gaseous GaMe(CH2tBu), name: methyl(neopentyl)gallium; ωB97M-V//ωB97X-D3(BJ) (remark: not checked against measurements); adiabatic ionization energy 5.58 eV
gaseous CHFCl, name: chlorofluoromethyl radical; r2SCAN-D4//ωB97X-D3(BJ); adiabatic ionization energy 8.52 eV
gaseous Fe(CO)2(SMe2), name: dicarbonyl(dimethyl sulfide)iron; ωB97M-V//ωB97X-D3(BJ) (remark: not checked against measurements; a ground state's spin is unsure); adiabatic ionization energy 5.65 eV
gaseous Mo(CO)5(N2), name: pentacarbonyl(dinitrogen)molybdenum; ωB97M-V//ωB97X-D3(BJ) (remark: not checked against measurements; far from the other functionals); adiabatic ionization energy 7.74 eV
gaseous CHBrI2, name: bromodiiodomethane; B2GP-PLYP-D3(BJ)//ωB97X-D3(BJ) (remark: not checked against measurements); adiabatic ionization energy (the cation is rearranged) 9.06 eV; vertical electron affinity 0.72 eV; adiabatic electron affinity 1.42 eV; anion vertical detachment energy 2.42 eV
gaseous ZrS, name: zirconium monosulfide; B2GP-PLYP-D3(BJ)//ωB97X-D3(BJ) (remark: not checked against measurements; a ground state's spin is unsure); adiabatic ionization energy 6.84 eV
gaseous C5Me5, name: pentamethylcyclopentadienyl radical; PBE0-D3(BJ)//ωB97X-D3(BJ); adiabatic ionization energy 6.70 eV
gaseous Ga(CH2Ph)Cl2, name: (benzyl)dichlorogallium; ωB97M-V//ωB97X-D3(BJ) (remark: not checked against measurements); adiabatic ionization energy 8.42 eV; adiabatic electron affinity 1.40 eV; anion vertical detachment energy 2.59 eV
gaseous InCl3(PH3), name: trichloro(phosphine)indium; ωB97M-V//ωB97X-D3(BJ) (remark: not checked against measurements; DFT may falsely share the charge between the ion's pieces); adiabatic ionization energy (the cation is in loosely held pieces) 9.67 eV
gaseous WF5(SMe2), name: (dimethyl sulfide)pentafluorotungsten; ωB97M-V//ωB97X-D3(BJ) (remark: not checked against measurements); adiabatic ionization energy 8.05 eV
gaseous RhH2Cl, name: chlorodihydridorhodium; ωB97M-V//ωB97X-D3(BJ) (remark: not checked against measurements; a species has a lower, rearranged form; a ground state's spin is unsure); adiabatic ionization energy (the cation is rearranged) 9.19 eV
gaseous Si(SiH3)Cl2, name: dichloro(silyl)silicon; B2GP-PLYP-D3(BJ)//ωB97X-D3(BJ); adiabatic ionization energy 7.22 eV